{"formula": "P8SeS3", "sg": "P1", "xc": "vdW-DF3-opt1", "remark": "doubtful: it includes the strain energy of another functional's geometry", "energy of mixing from P2Se and P2S in the C2/m structure [meV/atom]": 0.410}